First-principles data

crystal & system & functional & remark & ground-state partial charge on O from Bader analysis [e] & Q_Bader of O (final state, incl. core-hole charge) [e] \\
\hline
SiO2 (amorphous, 4.1 surface OH per nm²) & surface O atom (bonded to H and Si, and to Al of the adsorbate; donating an H bond to O; 0.5 Å below the adsorbate-free surface's top heavy atom) beside the adsorbed product of the step O-H* + AlCl3 → O-AlCl2* + HCl, coverage 0.69 per nm² & r²SCAN on r²SCAN+rVV10 geometries & one small patch, and a learned potential made the glass; the surface is metastable, as it has a lower form; the product may have lower forms & -1.58 & -0.92 \\
bare a-InGaZnO4 & surface O atom (bonded to Ga, Zn and In, and to Zn of the adsorbate; 1.9 Å below the adsorbate-free surface's top heavy atom) beside intact adsorbed ZnCl2, coverage 0.86 per nm² & r²SCAN on r²SCAN+rVV10 geometries & one small patch, and a learned potential made the glass & -1.29 & -0.81 \\